Computed values

crystal & case & method & remark & O 1s binding energy shift without final-state effects, relative to the O average in the defect-free film [eV] & defect-induced initial-state shift in the O 1s binding energy of the same atom [eV] \\
\hline
amorphous InGaZnO$_{4}$ cooled from the melt at 270 K/ps & O atom (bonded to 1 In, 1 Ga and 2 Zn; 1.76 Å from the defect) at an O vacancy (charge +2; the missing O was bonded to 1 In, 1 Ga and 1 Zn; nearest metals Zn at 1.7 Å, In at 2.1 Å, Ga at 2.9 Å, Zn at 3.2 Å and Zn at 3.5 Å) & r2SCAN meta-GGA & not checked against measurements; a learned potential made the glass; includes a lasting rearrangement of the glass; without the cell's charged background, about 0.2 eV higher per unit of positive charge; with the core hole its sign may differ & 0.29 & 0.10 \\